DFT results

With transition-state theory on r2SCAN+rVV10, we obtain for the reaction MoF6 → MoF5* + F* at a full inhibitor layer of aniline (bound by aniline → C6H6N* + ½ H2; 2.0 per nm²) on clean (110) surface of tungsten (surface cell area 1.48 nm², p = 10 Pa) (remark: not checked against measurements; an unconfirmed saddle; other bonds change too; with estimated vibrations) a log10 of the reverse rate constant in s⁻¹ (400 °C) of 5.8.